a-SiO₂ (1.4 free OH nm⁻²), etch step (*O)3Si(OH) + HF(g) + H2O(g) → (*O)2SiF(OH) + *OH + H2O(g) (HF breaking the Si-O back bond, with H2O as the proton's relay), Si site, reactant r(Si-O) = 1.62, 1.63, 1.65, 1.66 Å, rupture of the 1.66 Å bond, A_cell = 1.45 nm²
functional: r²SCAN+rVV10
remark: not checked against measurements; one patch of a glass that a learned potential made; one site of one small amorphous model; the surface is metastable, as it has a lower form
total binding energy of the two coadsorbed reactants relative to the free molecules and surface (negative if bound): -1.34 eV